First-principles data

r²SCAN run on pristine Ge(100) in the p(2×2) buckled-dimer reconstruction after an uptake of 1.6 O atoms nm⁻², recoil ejection of GeO from the surface, collective kick of the GeO unit (shared ligands in) along the surface normal, outward, 3 Ge–Ge, 1 Ge–O and 1 O–Ge bonds to the surface, Ge at −0.82 Å relative to the highest atom, 1.28 nm² cell, 0 K finished: mean Ge-Ge anchoring bond length, pre-kick = 2.61 Å, pre-kick Ge-O surface-attachment bond length = 1.98 Å, pre-kick O-Ge surface-attachment bond length = 1.82 Å, Ge-O interatomic distance within the group, before the kick = 1.82 Å, sum of Bader charges over the group's atoms prior to recoil = -0.24 e, mean partial charge from Bader analysis on the oxygen attached to it before momentum transfer = -1.23 e